DFT results

r2SCAN+rVV10 predicts that the band of the bend of OH bonded to Si (mixed with the Si-O stretch of OH bonded to Si; motion of the slab's own bonds; 2 modes per cell) at the reacting site before the step O-H* + SiMe3(NEt2) → O-SiMe2(NEt2)* + CH4 on α-cristobalite SiO2(101) surface with 4.9 single silanol groups per nm² (1.6 nm² cell) (remark: not checked against measurements) has an infrared band strength per cell for out-of-plane polarisation of 7.5 km/mol.